r²SCAN+SOC predicts that BaHAt (space group P4/nmm, No. 129) (remark: doubtful: it includes the strain energy of another functional's geometry) has a heat of formation of -1.24 eV/atom.
PET-MAD-S 1.6 (machine-learned potential) gives the (1 0 0) RbTl2F7 surface (space group Cmmm, No. 65) (10.3 Å thick layer) a γ_surf of 0.37 J/m^2.
HSE gives the (0 1 0) SrAuP surface (space group Cmc2_1, No. 36) (11.5 Å thick layer) a calculated smallest direct gap of 0.588 eV.
M06 gives Mg5SeS3Te (space group Cm, No. 8) a calculated band gap of 3.49 eV.
OFR2 gives Co replacing Cr (site 1 of 2) in Cr3C2 (space group Cmcm, No. 63) (site fraction 1/18) a D(E) averaged from about 0.4 eV below to about 0.4 eV above EF of 0.788 states/eV per atom.
WC predicts that Fe replacing Co (site 2 of 2) in Co4Pt5Cu (space group P4/mmm, No. 123) (25% Fe-doped) has a D(E) averaged from about 0.4 eV below to about 0.4 eV above EF of 1.007 states/eV per atom, a spin polarization near the Fermi level of -47.39 %, a total spin moment ms of the cell of 10.3 Bohr magnetons and a highest spin magnetic moment among all atomic sites of 2.945 Bohr magnetons.
Experimentally, undoped In2Te3 (α, F-43m) has a band gap of 1.1 eV (298 K). MS-PBEl predicts that Sb replacing Te (3-fold site) in In2Te3 (space group Cm, No. 8) (site fraction 1/21) has a calculated largest gap near EF of 0.527 eV and a calculated electronic gap between occupied and empty levels of 0.000 eV.
r²SCAN predicts that the (0 1 0) Cs2TlAs surface (space group P2_1/m, No. 11) (9.9 Å thick layer) has a calculated band gap of 0.66 eV.
HSE gives Lu4SnGeTe2 (space group I-4, No. 82) (remark: doubtful: the cell and its end members may not have kept one structure) an energy relative to the composition-weighted average of Lu2GeTe and Lu2SnTe in their I-42d forms of 0.418 meV atom⁻¹.
HSE predicts that a neutral Nb vacancy (site 1 of 4) in Zr3Nb4N7 (space group Cm, No. 8) (42-atom simulation cell, with respect to the elemental phases) (remark: doubtful: it includes the strain energy of another functional's geometry) has a formation enthalpy of 1.54 eV.
r²SCAN predicts that a neutral native S interstitial in Sr3SSe2 (space group P-3m1, No. 164) (24-atom simulation cell, with respect to the elemental phases) has a formation enthalpy of 1.35 eV.
r²SCAN predicts that B replacing O in SrLa2AlO (space group P2/m, No. 10) (site fraction 1/6) has a unit cell dimension a of 5.130 Å, a unit-cell edge length b of 5.140 Å, a unit cell dimension c of 5.134 Å, a mean dopant–neighbour distance over the 6 closest atoms of 2.593 Å and an atomic volume change ΔΩ/Ω0 of 3.858 %.
HSE predicts that Sc6As2SeS (space group Pm) has a D(E) averaged from about 0.4 eV below to about 0.4 eV above EF of 0.440 states/eV per atom.
WC gives the (1 0 0) Ti5In2Sb surface (space group I4/mmm, No. 139) (4.1 Å thick layer) a calculated band gap of 0.00 eV.
GGA-PBEsol gives In replacing Ag (site 1 of 3) in Ag5Cu2 (space group R-3m, No. 166) (site fraction 1/20) (remark: doubtful) a D(E) averaged from about 0.4 eV below to about 0.4 eV above EF of 0.258 states/eV per atom.
MACE-MPA-0+D3(BJ) (machine-learned potential) gives the (010) surface of SrTa2O6 (space group C2/m) (3.9 Å film) a γ_surf of 0.88 J/m^2.
r²SCAN predicts that Mo replacing W in HfW2O8 (space group P-3m1, No. 164) (site fraction 1/6) has a unit cell dimension a of 5.860 Å, a unit cell dimension c of 6.139 Å, a mean dopant–neighbour distance over the 4 closest atoms of 1.765 Å and an atomic volume change ΔΩ/Ω0 of -0.008 %.
HSE gives Y2PdAu3Ga4 (space group P-4m2) a D(E) averaged from about 0.4 eV below to about 0.4 eV above EF of 0.384 states/eV per atom.
r²SCAN predicts that Zr3ScFeCo3 (space group C2/c, No. 15) has a heat of formation of -0.29 eV/atom.
r²SCAN predicts that Br substituting for Ge in hexagonal-diamond Ge (space group P63/mmc) (1 in 48) has a substitution energy of 2.53 eV.
r²SCAN+rVV10 predicts that the (0 1 0) delta-Mn2GeO4 surface (4.6 Å thick layer) (remark: not the ground state) has a net magnetic moment μ of 1.43 μ_B/atom.
HSE03 gives Rb replacing Ba (5-fold site) in Ba5Al6 (space group P-6m2, No. 187) (site fraction 1/15) a D(E) averaged from about 0.4 eV below to about 0.4 eV above EF of 0.568 states/eV per atom.
HSE03 gives the (001) surface of ScAu4 (space group I4/m) (4.0 Å film) a D(E) averaged from about 0.2 eV below to about 0.2 eV above EF of 0.467 states/eV per atom.
GGA-PBEsol gives a neutral Co vacancy in CoCrP2 (space group Pmc2_1, No. 26) (32-atom simulation cell) an average outward displacement of the defect's nearest neighbors of -0.023 Å and a largest host-atom relaxation distance of 0.083 Å.